Simulation summary

PBEsol+DMFT at 600 K with U = 7 eV, paramagnetic run on Y2Ru2O7 (Fd-3m), u: 7.0, double counting: following, kelvin: 600 finished: DMFT gap in the paramagnetic phase = 0.0 eV, largest screened local moment along one axis from paramagnetic DMFT = 1.76 Bohr magnetons, maximum root-mean-square z component of the instantaneous local moment in DMFT = 2.11 Bohr magnetons